First-principles data

## monoclinic Li₂Y₃O₅ (lithium yttrium oxide) (space group C2/m)
GGA-PBEsol results
heat of formation: -2.93 eV/atom

## hexagonal Ti₂InB₂ (titanium indium boride) (space group P6̄m2)
r2SCAN meta-GGA results
heat of formation: -0.80 eV/atom

## cubic NaSn intermetallic (space group I2₁3)
r2SCAN meta-GGA results
heat of formation: -0.24 eV/atom
experiment: NaSn (I41/acd): formation enthalpy -0.26 eV/atom (298 K)

## tetragonal Ba₂Ca₂TlBi intermetallic (space group P4mm)
r2SCAN meta-GGA results
heat of formation: -0.73 eV/atom

## cubic SrNiO₂ (strontium nickel oxide) (space group Fd3̄m)
r²SCAN+U results
heat of formation: -1.96 eV/atom

## tetragonal ScTe₄ (scandium telluride) (space group P4/mcc)
r²SCAN+rVV10 results
heat of formation: -0.65 eV/atom

## TiP-type HfAs
r2SCAN meta-GGA results
heat of formation: -1.16 eV/atom

## CaPaPt2P2 (space group P-3m1)
r2SCAN meta-GGA results
heat of formation: -1.28 eV/atom

## In3P2SI (space group Pmn21)
r²SCAN+rVV10 results
heat of formation: -0.47 eV/atom

## TaGe2 (space group P6222)
r²SCAN+rVV10 results
heat of formation: -0.24 eV/atom

## tetragonal LiGaO₂ (lithium metagallate) (space group I4̄2d)
HSE06 hybrid DFT results
heat of formation: -2.10 eV/atom

## hexagonal ZrI₃ (zirconium(III) iodide) (space group P6₃/mcm)
r²SCAN+rVV10 results
heat of formation: -1.11 eV/atom
experiment: formation enthalpy -431 kJ/mol (hexagonal)

## CuInP2Se6 (space group R3)
HSE06+D3 results
heat of formation: -0.30 eV/atom

## GaGeTe3 (space group R-3)
r²SCAN+rVV10 results
heat of formation: -0.16 eV/atom

## tetragonal LiMoAlSi (lithium molybdenum aluminum silicide) (space group I4̄m2)
r2SCAN meta-GGA results
heat of formation: -0.26 eV/atom

## trigonal Cu₂Be intermetallic (space group P3̄m1)
r2SCAN meta-GGA results
heat of formation: -0.01 eV/atom

## tetragonal SrCaTl₆ intermetallic (space group P4/mmm)
r2SCAN meta-GGA results
heat of formation: -0.29 eV/atom

## PdPS (space group Pbcn)
r²SCAN+rVV10 results
heat of formation: -0.51 eV/atom

## monoclinic NaYCl₄ (sodium yttrium chloride) (space group P2/c)
r²SCAN+rVV10 results
heat of formation: -2.51 eV/atom

## Cd2AuAlTe4 (space group I-42m)
r²SCAN+rVV10 results
heat of formation: -0.40 eV/atom

## wurtzite cuprous hydride
r2SCAN meta-GGA results
heat of formation: 0.11 eV/atom
experiment: formation enthalpy 5.1 kcal/mol (298 K)

## tetragonal Cs₂SrI₄ (cesium strontium iodide) (space group I4/mmm)
r²SCAN+rVV10 results
heat of formation: -1.82 eV/atom

## tetragonal Cs₂Cd₂SnSb (cesium cadmium tin antimonide) (space group P4mm)
r2SCAN meta-GGA results
heat of formation: -0.35 eV/atom

## tetragonal ThMoSi (thorium molybdenum silicide) (space group P4/nmm)
r²SCAN+rVV10 results
heat of formation: -0.42 eV/atom